First-principles data

HfGeSi2O8 (P3m1) by MACE-MPA-0 (machine-learned potential) => lowest zone-center optical phonon frequency (negative if imaginary) -143.4 cm^-1
InBNP (P3m1), under an applied pressure of 4 GPa by PBE+D3 => lowest zone-center optical phonon frequency (negative if imaginary) 129.0 cm^-1
Cu2NCl (P3m1) by PET-OMat-S (machine-learned potential) => lowest zone-center optical phonon frequency (negative if imaginary) 56.91 cm^-1
NbFe2Al (Fm-3m), in the unit cell of VFe2Al by PBE => lowest zone-center optical phonon frequency (negative if imaginary) 277.4 cm^-1